Calculated properties

CdZn3Se2Te2 [Pm] was studied in LDA (remark: doubtful: it includes the strain energy of another functional's geometry), where its E_f equals -0.5 eV/atom.
Within PBEsol, trigonal BaMg2AsSb [P3m1, trigonal] is found to have an E_f of -0.8 eV/atom.
hexagonal Ti2PtPdGa2 [P-6m2, hexagonal] was studied in r²SCAN-L, where its E_f equals -0.7 eV/atom.
CdZn2SeTe2 [P2] was studied in SCAN+rVV10, where its E_f equals -0.4 eV/atom.
monoclinic K2InCl5 [C2, monoclinic] was studied in PBEsol, where its E_f equals -1.6 eV/atom.
Within MACE-MPA-0 (machine-learned potential), trigonal MgPt3In2 [P-3m1, trigonal] is found to have an E_f of -0.6 eV/atom.
Zr3MoPd2Si3 [Amm2] was studied in r²SCAN+D3(BJ), where its E_f equals -1.0 eV/atom.
rhombohedral Ba3SnS4O [R3m, rhombohedral] was studied in HSE06, where its E_f equals -1.8 eV/atom.